Calculated properties

When Ca2TaNO3 in Cmcm is calculated with r2SCAN, the E_f is -2.80 eV/atom.
We ran r2SCAN+rVV10 on Rb2CrBr4 in I4/mmm (on the lattice of Rb2CrCl4) and found that its average DOS within approximately ±0.2 eV of the Fermi level is 0.126 states/eV per atom, its spin polarization around the Fermi energy is 100 % and its maximum spin magnetic moment on a single atom is 3.647 μB.
We ran r2SCAN on tungsten trioxide in P21/c (remark: without LO-TO splitting) and found that its highest-frequency Γ mode without LO–TO splitting is 1072 1/cm.
When IrPdCuAl in F-43m is calculated with N12, the average DOS within approximately ±0.2 eV of the Fermi level is 0.357 states/eV per atom, the average band velocity magnitude at EF is 5.726 10⁵ m/s, the G_Hill is 72.92 GPa, the Young's modulus (Voigt–Reuss–Hill average) is 195.2 GPa, the elastic stiffness coefficient c11 is 256.5 GPa and the elastic stiffness coefficient c12 is 174.0 GPa.
We ran PBEsol on K2SrNi2S4 in C2/m and found that its average nearest-neighbor distance around Ni (CN = 4) is 2.230 Å.
We ran HSE03 on ordered Ta0.8Nb0.2 in R-3m and found that its calculated bandgap is 0.00 eV.
When CsGeSbI6 in P312 (under 4 GPa pressure) is calculated with WC, the calculated lowest direct band-gap energy E_dir is 1.995 eV.
We ran HSE06 on Al6PAs2Sb3 in P3m1 (+1.5% (0001) biaxial strain) and found that its calculated bandgap is 0.89 eV.